Calculated properties

- Sr₂SiB₂O₇ [P-42₁m, tetragonal]: HSE calculated Eg 6.9 eV
- LaAuO₃ [P2/c, monoclinic]: HSE calculated Eg 3.2 eV
- InAlSiSe4 [I-4]: HSE calculated Eg 2.1 eV
- MnBr [R-3m, rhombohedral]: r2SCAN+U+rVV10 calculated Eg 2.0 eV